formula, space group, system, method, result
Ag2PdH4, I4/mmm, -, rSCAN, density of states within about 0.2 eV of the Fermi level 0.031 states/eV per atom
InCrO3, Pna2_1, "(100) biaxial strain, ε = +2.4%", MACE-MPA-0 (machine-learned potential), "energy relative to the unstrained cell 11.63 meV/atom; mean in-plane stress, positive in tension 6.827 GPa"
LiHg3O2, R-3m, -, r²SCAN+rVV10, volume 19.4 Å³ per atom
InSe, -, 2D slab, DFT (LDA), lowest optical phonon at the zone centre (negative if imaginary) 37.23 cm⁻¹